compound  space group  functional  result
monoclinic Tl₃Cr₂HfS₆  No. 12  r2SCAN meta-GGA  quadrupole coupling size (Hf) 318 MHz; highest NQR line (Hf) 68.0 MHz
orthorhombic BaCo₂Al₅  No. 71  r2SCAN meta-GGA  quadrupole coupling size (Co) 19.5 MHz; highest NQR line (Co) 4.17 MHz